An O atom (bonded to 2 In and 2 Ga at 1.86 to 2.50 Å) in amorphous InGaZnO4 generated with a cooling rate of 270 K/ps (quenched, defect-free, sample ID 2) was studied in DFT-r2SCAN (remark: such values missed their lab check; a learned potential made the glass), where its nuclear quadrupole coupling constant C_Q of ¹⁷O equals 3.63 MHz and its quadrupolar asymmetry equals 0.88.